{"formula": "C diffusion along the Σ11 (332)[1-10] symmetric tilt grain boundary in bcc Mo", "xc": "GGA-PBEsol", "remark": "the same calculation in r2SCAN missed its lab check", "total activation energy for diffusion along [1-10] [eV]": 2.25, "total activation energy for diffusion along [11-3] [eV]": 1.27, "minimum activation energy over directions, referenced to bulk diffusion [eV]": -0.06, "Ea,gb(min) − Ea,bulk + ΔE_seg [eV]": -2.22}
{"formula": "fluorine substituting for oxygen in amorphous indium gallium zinc oxide (In:Ga:Zn = 5:1:3)", "case": "fourfold O site in the pristine host, with Zn at 2.10 Å and In at 2.10, 2.12 and 2.33 Å", "xc": "DD-PBE0", "remark": "a learned potential made the glass; not checked against measurements; one site in one model", "Fermi level, counted upwards from the conduction band minimum, at which the ion takes two electrons and parts into a neutral O vacancy and a distant ion (charge +1) [eV]": 0.42}